DFT results

dipotassium telluride [Fddd, orthorhombic] | DFT-r2SCAN | magnetic moment 0.0 μB per atom
Li2FeF4 [Cmmm, orthorhombic] | r²SCAN+U | largest atomic moment 3.61 μB | magnetisation 0.00 T | lead of parallel spins over the best other order -7 meV per magnetic atom